Simulation summary

Crystal & Space group & System & Theory & Remark & Result \\
\hline
zinc-blende Ge0.5Si0.5 & F-43m & vanadium dopant on a silicon site & DFT-r2SCAN & - & distance from the V atom to its nearest neighbour, Ge (charge -1) 2.43 Å; displacement of the V atom from the lattice site (charge -1) 0.10 Å \\
beta-Ga2O3 & C2/m & Hf on Ga's site next to a vacancy of Ga, charge -1, spin 1/2, on the Ga site with 4 O at a mean 1.84 Å and the Ga site with 4 O at a mean 1.84 Å, about Cs symmetry & PBEsol on HSE06 geometries & this charge is never the stable one & net spin on all the Ga atoms -0.02 electrons; net spin on all the Hf atoms 0.00 electrons; net spin on all the O atoms 1.02 electrons \\